PBEsol ΔSCF on HSE06 geometries predicts that a Si atom (bonded to 3 O at 1.64 to 1.65 Å and 1 Si at 2.36 Å; 1.3 Å from the defect's centre; 1.0 Å into the amorphous SiO2 from the interface) at a regular Si-Si bond with added F (charge -1; 0.3 Å into the amorphous SiO2 from the interface) in a stack of SiO2 on Si(001) (remark: atoms' shifts narrowly missed their lab check; one small model of the interface; the passivant doesn't stay bonded at the defect; the frozen core made Si's shifts 12% too large in test molecules; includes this model's interface dipole) has a Si 2p binding energy shift with respect to the average in the interior of defect-free silicon of 2.17 eV, a silicon 2p chemical shift excluding final-state screening, referred to the average photoemission line inside the Si without the defect of 0.89 eV and a Si 2p BE shift due to core-hole screening, relative to the mean line inside the Si in the absence of the defect of 1.28 eV.
r2SCAN ΔSCF on HSE06 geometries gives a Si atom (bonded to 3 O at 1.54 to 1.57 Å; 2.4 Å from the defect's centre; 2.3 Å into the amorphous SiO2 from the interface at the Ga face (0001) of GaN) at an O vacancy (charge +2; 0.7 Å into the amorphous SiO2 from the interface at the Ga face (0001) of GaN) in a stack of SiO₂/GaN (polar faces) (remark: atoms' shifts narrowly missed their lab check; one small model of the interface; a final state kept from drawing electrons into an empty level; the frozen core made Si's shifts 12% too large in test molecules) an E_B(Si 2p, with defect) − E_B(Si 2p, same atom without defect) of 2.45 eV.
r2SCAN ΔSCF on HSE06 geometries predicts that a Si atom (bonded to 4 O at 1.59 to 1.74 Å; 0.0 Å from the defect's centre; 0.6 Å into the amorphous SiO2 from the interface) at a regular Si atom (as a self-trapping site) (charge +2; 0.6 Å into the amorphous SiO2 from the interface) in a stack of monoclinic HfO2(001) on amorphous SiO2 (remark: atoms' shifts narrowly missed their lab check; one small model of the interface; the frozen core made Si's shifts 12% too large in test molecules) has an E_B(Si 2p, with defect) − E_B(Si 2p, same atom without defect) of 1.38 eV.
HSE06 ΔSCF predicts that a Si atom (bonded to 4 O at 1.59 to 1.63 Å; bonded to the added O; 4.3 Å into the amorphous SiO2 from the interface) at a Si dangling bond (backed by three O) with added OH (charge 0; 4.5 Å into the amorphous SiO2 from the interface) in a stack of film of SiO₂ on (110) Si₀.₇₅Ge₀.₂₅ fully strained to Si (remark: atoms' shifts narrowly missed their lab check; one small model of the interface; the frozen core made Si's shifts 12% too large in test molecules) has an E_B(Si 2p, with defect) − E_B(Si 2p, same atom without defect) of 0.26 eV.
PBEsol ΔSCF on HSE06 geometries predicts that a Si atom (bonded to 1 O at 1.83 Å and 3 C at 1.85 to 1.86 Å; 1.9 Å from the defect's centre; 2.3 Å into the 4H-SiC from the interface) at a C vacancy (charge +1; spin moment 1 μB; 2.2 Å into the 4H-SiC from the interface) in a stack of SiO2 on 4H-SiC(11-20) (remark: atoms' shifts narrowly missed their lab check; one small model of the interface; the mean of any spin-split line; atoms move off their sites; the frozen core made Si's shifts 12% too large in test molecules) has an E_B(Si 2p, with defect) − E_B(Si 2p, same atom without defect) of 1.37 eV.
PBEsol ΔSCF on r2SCAN geometries gives a Sc–H defect pair (Sc_Si–Hᵢ) in 4H-silicon carbide (4H polytype, charge -2, on the Si site with 4 C at 1.88 to 1.89 Å, atom: Si with 4 C at 1.83 to 1.93 Å, 1.8 Å from the defect) (remark: such values missed their lab check; the frozen core may make Si's shifts 10 to 20% too large) a Si 2p XPS chemical shift vs. the equivalent site in the defect-free crystal of -0.95 eV and a Si 2p BE shift referenced to the mean over Si sites in the pristine host of -0.97 eV.
PBEsol ΔSCF on HSE06 geometries gives a Si atom (bonded to 3 Si at 2.33 to 2.35 Å and 1 Ge at 2.39 Å; 3.2 Å from the defect's centre; 6.3 Å into the Si0.5Ge0.5 from the interface) at interstitial H (charge +1; 8.3 Å into the Si0.5Ge0.5 from the interface) in a stack of pseudomorphic Si0.5Ge0.5 on Si(001) (remark: atoms' shifts narrowly missed their lab check; one small model of the interface; the frozen core made Si's shifts 12% too large in test molecules) a Si 2p CLS vs. the mean BE in the defect-free Si₀.₅Ge₀.₅ interior of 0.26 eV, an initial-state term of the Si 2p XPS chemical shift, measured from the mean peak position within the Si₀.₅Ge₀.₅ layer of the defect-free model of 0.24 eV and a core-hole relaxation part of the Si 2p chemical shift with respect to the mean line inside the defect-free Si₀.₅Ge₀.₅ of 0.02 eV.
r2SCAN ΔSCF on HSE06 geometries predicts that a Si atom (bonded to 4 O at 1.60 to 1.65 Å; 3.0 Å from the defect's centre; 1.0 Å into the amorphous SiO2 from the interface) at an O vacancy with 2 La in place of Hf and Zr beside it (charge 0; 0.8 Å into the orthorhombic Hf0.5Zr0.5O2 from the interface) in a stack of orthorhombic Hf0.5Zr0.5O2(100) on amorphous SiO2 (remark: atoms' shifts narrowly missed their lab check; one small model of the interface; the alloy is an ordered stand-in; includes a wider rearrangement of the stack; atoms move off their sites; the frozen core made Si's shifts 12% too large in test molecules) has a silicon 2p binding energy minus its average over the interior of the amorphous SiO₂ lacking the defect of 0.43 eV.
PBEsol ΔSCF on r2SCAN geometries predicts that Al on Ga's site next to Si on Ga's site in wurtzite GaN (P63mc) (charge +1, atom: Si with 4 N at 1.78 to 1.79 Å, part of the defect) (remark: such values missed their lab check; the frozen core may make Si's shifts 10 to 20% too large) has a Si 2p core-level shift with respect to Si_Ga in the +1 charge state of 0.02 eV.
HSE06 ΔSCF on r2SCAN geometries predicts that a Cu atom occupying a Si lattice site (Cu_Si) in sinoite (disilicon dinitride oxide) (charge -3, atom: Si with 1 O at 1.55 Å and 3 N at 1.77 to 1.78 Å, 3.1 Å from the defect) (remark: such values missed their lab check; the frozen core may make Si's shifts 10 to 20% too large) has a ΔE_B(Si 2p) relative to the perfect crystal of -2.83 eV.
HSE06 ΔSCF gives a Si atom (bonded to 4 O at 1.58 to 1.68 Å; 3.3 Å from the defect's centre; 0.3 Å into the amorphous SiO2 from the interface) at an O vacancy (charge +2; 3.2 Å into the amorphous SiO2 from the interface) in a stack of bilayer of a-SiO₂ on top of a-InGaZnO₄ (remark: atoms' shifts narrowly missed their lab check; one small model of the interface; includes a wider rearrangement of the stack; atoms move off their sites; the frozen core made Si's shifts 12% too large in test molecules) a silicon 2p binding energy minus its average over the interior of the amorphous SiO₂ lacking the defect of 0.05 eV.
HSE06 ΔSCF on r2SCAN geometries gives a Nb–Si defect pair (Nb_Hf–Si_Hf) in monoclinic hafnium dioxide (P2₁/c) (charge +1, atom: Si with 4 O at 1.64 to 1.72 Å, part of the defect) (remark: such values missed their lab check; the frozen core may make Si's shifts 10 to 20% too large) a Si 2p core-level shift with respect to Si_Hf in the 0 charge state of 0.12 eV.